Within r²SCAN+rVV10, ZrNa$_{2}$Se$_{2}$ [P-3m1] is found to have a mass per unit volume of 3.81 g/cm³, an energy above the convex hull of competing phases of 191 meV atom⁻¹, a cohesive energy E$_{c}$ of 3.93 eV atom⁻¹ and a Fermi-level density of states of 0.43 per eV per atom.
GaMnNi$_{2}$ [Fm-3m] was studied in r2SCAN meta-GGA, where its volume per atom equals 12.0 A^3/atom.
Within r²SCAN+rVV10, InAlTe2 [I-42d] is found to have a volume per atom of 32.9 A^3/atom.
Al$_{2}$Ag$_{6}$V [I4/mmm] was studied in r2SCAN meta-GGA, where its calculated bandgap energy equals 0.00 eV.
Within r2SCAN meta-GGA, PtBa$_{35}$O$_{36}$ [Amm2] is found to have a mass per unit volume of 6.30 g/cm³, an energy above the convex hull of competing phases of 36 meV atom⁻¹ and a cohesive energy E$_{c}$ of 5.17 eV atom⁻¹.
Nb$_{3}$Hf$_{5}$Sc$_{2}$C$_{10}$ [P2$_{1}$/m] was studied in r2SCAN meta-GGA, where its heat of formation equals -0.92 eV atom⁻¹.
Zr$_{2}$N$_{2}$Po [P2$_{1}$/c] was studied in r2SCAN meta-GGA, where its heat of formation equals -1.55 eV atom⁻¹.
Within r2SCAN meta-GGA, NiGe$_{2}$ [P4/mbm] is found to have a net spin moment of 0.00 μ_B/atom.